DFT results

| formula | space group | method | shear modulus μ [GPa] | E [GPa] |
|---|---|---|---|---|
| TaSnS3 | Pnma, No. 62 | r2SCAN | 18 | 43 |